| formula | case | method | remark | C_Q (e²qQ/h) of ¹⁷O [MHz] |
|---|---|---|---|---|
| a-InGaZnO4 obtained at a quenching rate of 3 K ps⁻¹ | O atom (bonded to 2 In and 1 Ga; 3.99 Å from the defect) at an O vacancy holding one H (charge -1; as H on metal; the missing O was bonded to 1 In, 1 Ga and 2 Zn; nearest metals Ga at 1.2 Å, Ga at 1.7 Å, Ga at 2.8 Å, Zn at 3.0 Å and In at 3.3 Å) | LAK on r2SCAN geometries | such values missed their lab check; a learned potential made the glass; it may ionize in a larger cell; metals trap two of the electrons, and in HSE06 such forms are almost never as stable as charge +1 | 4.35 |